Calculated properties

compound	space group	functional	remark	energy of mixing from NbAsI and NbAsBr in the Cm structure [meV/atom]
Nb3As3I2Br	Cm, #8	LDA	doubtful: it includes the strain energy of another functional's geometry	18.75